{"compound": "(101) surface of α-cristobalite SiO2 with 4.9 Q³ silanols/nm²", "system": "band of the Si-O stretch of O bonded to B and Si (mixed with the B-O stretch of O bonded to B and Si; the lower in wavenumber of 2 such; one mode per cell) at the reacting site after the step B-O-H* + Hf(NMe2)4 → B-O-Hf(NMe2)3* + HNMe2 (earlier: BCl3 binds at O-H and loses Cl as HCl, then H2O replaces the grafted group's Cl with OH, releasing HCl (twice)), cell area 1.6 nm²", "method": "rev-vdW-DF2", "remark": "such values missed their lab check in r2SCAN+rVV10; the product may have lower forms", "harmonic vibrational wavenumber ν̃ [1/cm]": 780}
{"compound": "wurtzite aluminum nitride", "space_group": "P63mc", "system": "N interstitial, charge 0, Cs symmetry, local vibrational mode: the only one, mainly a stretch of N-N", "method": "r2SCAN", "ω_harm [1/cm]": 1240, "harmonic wavenumber after ¹⁴N → ¹⁵N isotopic substitution at the defect N atom [1/cm]": 1222, "harmonic LVM frequency (¹⁵N instead of ¹⁴N on one atom 1.38 Å away from the defect nitrogen) [1/cm]": 1218}